Computed values

| compound | case | theory | remark | result |
|---|---|---|---|---|
| NCCN* → 2 CN* on Ru(10-15) | - | optB88-vdW//rev-vdW-DF2 | not checked against measurements | surface reaction energy ΔE, each adsorbate in its own cell -1.90 eV |
| loss of one H atom from adsorbed CCHCHCHCCHO to the Mo(111) surface, leaving CCCHCHCCHO* and H* | - | optB88-vdW//rev-vdW-DF2 | not checked against measurements | surface reaction energy ΔE, each adsorbate in its own cell -0.62 eV |
| a-SiO$_{2}$ (1.4 free OH nm⁻²) | etch step (*O)3Si(OH) + HCl(g) → (*O)2SiCl(OH) + *OH (HCl breaking the Si-O back bond), at the Si that starts bonded to O at 1.62, O at 1.64, O at 1.64 and O at 1.66 Å, whose 1.66 Å bond breaks, 1.45 nm² cell | rev-vdW-DF2//r2SCAN+rVV10 | not checked against measurements; one patch of a glass that a learned potential made; one site of one small amorphous model; other bonds change too; the surface is metastable, as it has a lower form | reaction energy from separated reactants to product -1.33 eV |